First-principles data

According to DFT (r2SCAN), Cs₂NiTeO₆ (P3̄m1) (remark: doubtful) has a mean electron effective mass of 5.04 electron masses.

According to rVV10, TiPt₂S₂Se₄ (P3m1) has a volume of 21.3 Å³ per atom.